DFT results

Q: What does DFT (r2SCAN) give for carbon on the silicon site in β-Si₃N₄ (defect charge of -2) (remark: such values missed their lab check)?
A: The initial-state chemical shift of the nitrogen 1s binding energy for one atom 2.9 Å from the centre of the defect, referenced to the perfect lattice is -0.82 eV, the initial-state chemical shift of the nitrogen 1s binding energy for one atom 3.4 Å from the centre of the defect, referenced to the perfect lattice is -1.01 eV and the initial-state chemical shift of the nitrogen 1s binding energy for one atom 3.8 Å from the centre of the defect, referenced to the perfect lattice is -1.27 eV.